First-principles data

Crystal  System  Method  Remark  Infrared intensity (per cell, field normal to the surface) [km/mol]
alpha-cristobalite SiO2 (101) surface carrying 4.9 × 10¹⁴ single silanols/cm²  band of the O-H stretch of weakly hydrogen-bonded OH bonded to Si (the lower in wavenumber of 2 such; 3 modes per cell) at the reacting site before the step O-SiMe3* + Al2Me6 → O-Al2Me5* + SiMe4 (earlier: SiMe3(NMe2) binds at O-H and loses NMe2 as HNMe2), 1.6 nm² per periodic cell  r2SCAN+rVV10  not checked against measurements  48